First-principles data

HSE06 run on NaCuC2 [P4/mmm], (110) surface, 15.8 Å film finished: mean distance to the closest neighbouring atom = 1.763 Å, height difference between the highest and lowest nuclei in the film = 13.52 Å, shortest nearest-neighbor distance = 1.239 Å
r²SCAN run on K5LiSb2 [R-3m], (10-10)-oriented surface, t_film = 8.6 Å finished: mean distance to the closest neighbouring atom = 3.159 Å, height difference between the highest and lowest nuclei in the film = 11.52 Å, shortest nearest-neighbor distance = 2.628 Å
PBEsol run on RaBiO2I [Cmcm], (100) surface, 9.2 Å film finished: mean distance to the closest neighbouring atom = 2.513 Å, height difference between the highest and lowest nuclei in the film = 8.686 Å, shortest nearest-neighbor distance = 2.092 Å
PBEsol run on Pt2Au [I4/mmm], (100)-oriented surface, t_film = 7.0 Å finished: mean distance to the closest neighbouring atom = 2.660 Å, height difference between the highest and lowest nuclei in the film = 5.797 Å, shortest nearest-neighbor distance = 2.584 Å